Computed values

Task: estimate the GGA-PBEsol result for the point defect Sb_Pt in Cs2PtH6 (space group #225) (substituted fraction x = 1/4).
Answer: lattice parameter along the a axis 8.886 angstrom, mean dopant–neighbour distance over the 6 closest atoms 1.919 angstrom and change in cell volume per atom 1.216 %

Task: estimate the GGA-PBEsol result for the point defect Sc_Ti in a sheet of titanium(IV) selenide (14.3% Sc-doped).
Answer: work function 5.63 eV